Calculated properties

r²SCAN+rVV10 run on bare (110) face of molybdenum, inhibitor layer of hexafluoroacetylacetone (enol) (bound by Hhfac → C5HO2F6* + ½ H2), surface cell area 1.54 nm², 0.7 molecules nm⁻² finished: average O-Mo bond length to the surface = 2.14 Å, average C-Mo bond length to the surface = 2.34 Å, average F-Mo bond length to the surface = 2.44 Å, mean net Bader charge of the largest adsorbed fragment per molecule = -2.11 e, dipole moment change per cell with respect to the uninhibited surface (positive end outward = positive) = -0.15 e Å